DFT results

r2SCAN predicts that RbAlTiO4 in Pna21 has a D_calc of 3.13 g cm⁻³, an energy above the convex hull of competing phases of 0 meV/atom and a cohesion energy of 5.97 eV per atom. r2SCAN gives Ta13O33 in C2/m a D_calc of 7.22 g cm⁻³, an energy above the convex hull of competing phases of 30 meV/atom, a cohesion energy of 7.31 eV per atom and a density of states at the Fermi energy of 0.11 per eV per atom. r2SCAN gives CaSc2SiS2 in Cmcm a D_calc of 3.16 g cm⁻³, an energy above the convex hull of competing phases of 37 meV/atom, a cohesion energy of 5.24 eV per atom and a density of states at the Fermi energy of 0.31 per eV per atom. r2SCAN gives TlTaF6 in R-3m a D_calc of 6.12 g cm⁻³, an energy above the convex hull of competing phases of 6 meV/atom and a cohesion energy of 5.12 eV per atom. r2SCAN+rVV10 gives AgMg3GaTe5 in C2221 a D_calc of 4.60 g cm⁻³, an energy above the convex hull of competing phases of 15 meV/atom and a cohesion energy of 3.14 eV per atom. r2SCAN predicts that GeIrO2 in P-3 has a D_calc of 7.66 g cm⁻³, an energy above the convex hull of competing phases of 323 meV/atom, a cohesion energy of 5.21 eV per atom and a density of states at the Fermi energy of 0.33 per eV per atom. r2SCAN predicts that Sc4Co4Ge7 in I4/mmm has a D_calc of 6.78 g cm⁻³, an energy above the convex hull of competing phases of -9 meV/atom, a cohesion energy of 4.71 eV per atom and a density of states at the Fermi energy of 0.51 per eV per atom. r2SCAN predicts that InMo3Te3 in P63/m has a D_calc of 7.10 g cm⁻³, an energy above the convex hull of competing phases of -4 meV/atom and a cohesion energy of 4.02 eV per atom. r2SCAN predicts that Co3Be2Si in P-3m1 has a D_calc of 6.80 g cm⁻³, an energy above the convex hull of competing phases of -16 meV/atom, a cohesion energy of 4.84 eV per atom and a density of states at the Fermi energy of 0.24 per eV per atom. r2SCAN gives Sr3N2H4 in C2/m a D_calc of 3.71 g cm⁻³, an energy above the convex hull of competing phases of 46 meV/atom and a cohesion energy of 3.42 eV per atom. r2SCAN gives ZnZrO3 in R-3 a D_calc of 5.83 g cm⁻³, an energy above the convex hull of competing phases of 126 meV/atom and a cohesion energy of 5.91 eV per atom. r2SCAN+rVV10 gives RbCaAl3Si5O16 in P-1 a D_calc of 2.79 g cm⁻³, an energy above the convex hull of competing phases of 30 meV/atom and a cohesion energy of 6.39 eV per atom.